Calculated properties

Calculations on CoFe2Mn [R-3m] with PET-OMat-S (machine-learned potential) yield a B0 of 94 GPa.
Calculations on FNa2Te2Y [Cmmm] with SevenNet-0 (machine-learned potential) yield a B0 of 30 GPa.
With EAM (force field), we obtain for AuPt3 [Pm-3m] (at the lattice parameters of Fe3Au) a B0 of 559 GPa.
In experiments on S2W (P63/mmc), the bulk modulus is 61 GPa. With PBE+D3(BJ), we obtain for 3R-S2W a B0 of 66 GPa.
Calculations on SSe5Sn3 [P3m1] with optB88-vdW yield a B0 of 32 GPa.
With PET-MAD-S 1.6 (machine-learned potential), we obtain for Au2In2S3Se [C2] a B0 of 23 GPa.
With PET-OMat-S (machine-learned potential), we obtain for YZnSn [Imma] a B0 of 60 GPa.
Calculations on NiPtTe2 [P-3m1] with PET-OMat-S (machine-learned potential) yield a B0 of 103 GPa.
With GGA-PBEsol, we obtain for Li2O6SbTa [R3] a B0 of 143 GPa.
Calculations on ordered Sc0.6In0.4N [C2/m] with PET-OMAD-S (machine-learned potential) yield a B0 of 187 GPa.
With BLYP, we obtain for CIn2SV [P-6m2] a B0 of 58 GPa.
With PET-MAD-S 1.6 (machine-learned potential), we obtain for Al2InN4Sc [P1] (P1 chemical order, 67% hetero-pairs) a B0 of 164 GPa.
With EAM (force field), we obtain for Al3CoCuNi [P3m1] a B0 of 86 GPa.
Calculations on Co2NbPt [P4/mmm] with SevenNet-0 (machine-learned potential) yield a B0 of 196 GPa.
With PET-OMAD-S (machine-learned potential), we obtain for Ag4HfS4 [I-42m] a B0 of 55 GPa.
With r²SCAN, we obtain for AlN4Ti3 [R-3m] a B0 of 287 GPa.